Computed values

Task: estimate the r²SCAN result for cubic Mn$_6$FeGaN$_2$ [Fm-3m, No. 225].
Answer: average volume per atom 12 Å3/atom

Task: estimate the GGA-PBE result for tetragonal gadolinium tetraboride [P4/mbm, No. 127].
Answer: net magnetic moment μ 0.0 Bohr magnetons per atom

Q: What does PBE0 give for rhombohedral CoScF$_6$ [R-3, No. 148]?
A: The net magnetic moment μ is 0.0 Bohr magnetons per atom.

Task: estimate the GGA-PBEsol result for tetragonal ZrCuSi$_2$ [P4/nmm, No. 129] (compare: mixture).
Answer: E$_g$ (PBEsol) 0.00 eV

Task: estimate the r²SCAN result for cubic YRh$_3$C [Pm-3m, No. 221].
Answer: compression modulus 213 GPa

In experiments on Sc3In (P63/mmc), the saturation moment per atom is 0.0413 μB.
Task: estimate the GGA-PBE result for Sc3In [Pm-3m].
Answer: net magnetic moment μ 0.4 Bohr magnetons per atom

Task: estimate the r²SCAN result for cubic Ba$_2$AlOsO$_6$ [Fm-3m, No. 225].
Answer: mass per unit volume 7.88 g cm⁻³, energy relative to competing phases 15 meV/atom and cohesive energy 5.83 eV per atom

Q: What does r²SCAN give for tetragonal MgZnPo$_2$ [P-4m2, No. 115]?
A: The net magnetic moment μ is 0.0 Bohr magnetons per atom.

Task: estimate the r²SCAN result for Chevrel-phase GdMo$_6$S$_8$ (remark: the magnetic order is undecided).
Answer: net magnetic moment μ 0.0 Bohr magnetons per atom

Task: estimate the r²SCAN result for trigonal LiThCu$_2$P$_2$ [P-3m1, No. 164].
Answer: compression modulus 61 GPa

Q: What does r²SCAN give for La3MoN5 [I4/mcm]?
A: The enthalpy of formation is -1.4 eV per atom.

Task: estimate the r2SCAN+U result for Ac2NiMnO6 [Fm-3m].
Answer: average volume per atom 12 Å3/atom

Task: estimate the r²SCAN result for hexagonal MoCoP$_2$ [P6$_3$/mmc, No. 194].
Answer: mass per unit volume 6.90 g cm⁻³, energy relative to competing phases -13 meV/atom, cohesive energy 4.90 eV per atom and D(E$_F$) 0.45 per eV per atom

Q: What does GGA-PBE give for Li3CoH6 [P21/c]?
A: The enthalpy of formation is -0.3 eV per atom.

Q: What does GGA-PBE give for CrPdAs [P-62m]?
A: The enthalpy of formation is -0.2 eV per atom.

Task: estimate the r²SCAN result for hexagonal Re$_4$Rh$_3$Ge [P-6m2, No. 187].
Answer: average volume per atom 14 Å3/atom

Q: What does r2SCAN+rVV10 give for Cs2CrCl4 [Cmce]?
A: The conduction-band-edge exchange splitting ΔE$_{ex}$ is 1.53 eV.

Q: What does r2SCAN+U give for tetragonal Ti$_2$SiO$_5$ [I4$_1$/amd, No. 141]?
A: The mass per unit volume is 3.60 g cm⁻³ and the energy relative to competing phases is -26 meV/atom.

Q: What does r2SCAN+U+rVV10 give for rhombohedral ZnFeInO$_4$ [R3m, No. 160]?
A: The enthalpy of formation is -1.8 eV per atom.

Task: estimate the r²SCAN result for trigonal AgAu$_2$Sn$_2$ [P-3m1, No. 164] (NM calculation).
Answer: enthalpy of formation -0.1 eV per atom

Q: What does r²SCAN give for rhombohedral K$_3$Pb$_4$O$_6$ [R3, No. 146]?
A: The enthalpy of formation is -1.3 eV per atom.

Task: estimate the DD-r2SCANH with spin-orbit coupling result for perovskite-type AgTiO$_2$F.
Answer: energy by which the lowest direct gap exceeds the band gap with the DD-r2SCANH functional 0.00 eV

Q: What does r²SCAN give for tetragonal LiGdCd$_2$ [P4/mmm, No. 123]?
A: The enthalpy of formation is -0.2 eV per atom.

Task: estimate the spin-polarised G0W0@r2SCAN result for alpha-iron sesquioxide [R-3c, No. 167] (start: r²SCAN).
Answer: energy of the lowest unoccupied d state above the CBM (G0W0 from r2SCAN) 0.00 eV

Q: What does r2SCAN+rVV10 give for monoclinic NaRhSi$_2$O$_6$ [C2/c, No. 15]?
A: The average volume per atom is 11 Å3/atom.

Q: What does r²SCAN give for tetragonal ScOsGa$_2$ [P4/mmm, No. 123]?
A: The largest atom-resolved magnetic moment is 0.39 Bohr magnetons, the saturation magnetic polarisation J$_s$ is 0.10 T, the absolute DOS spin polarization at E$_F$ is 26 % and the magnetic energy difference ΔE = E$_{other}$ − E$_{FM}$ (lowest-energy other order) is 0.2 meV per magnetic atom.

Q: What does GGA-PBE give for orthorhombic PrRhBi [Pnma, No. 62] (remark: 4f moments left out)?
A: The net magnetic moment μ is 0.0 Bohr magnetons per atom.

Task: estimate the r²SCAN result for monoclinic AlHfO$_2$N [C2/m, No. 12].
Answer: net magnetic moment μ 0.0 Bohr magnetons per atom

Task: estimate the GGA-PBE result for VWO5 [P4/nmm].
Answer: enthalpy of formation -2.2 eV per atom

Q: What does GGA-PBE give for tetragonal ZrWSi [P4/nmm, No. 129]?
A: The net magnetic moment μ is 0.0 Bohr magnetons per atom.

Q: What does r2SCAN+U give for trigonal Cs$_4$Co$_2$Al$_2$O$_9$ [P-3, No. 147]?
A: The mass per unit volume is 4.04 g cm⁻³ and the energy relative to competing phases is 83 meV/atom.

Q: What does r²SCAN give for monoclinic Ca$_3$Ga$_2$P$_4$ [C2/c, No. 15]?
A: The compression modulus is 61 GPa.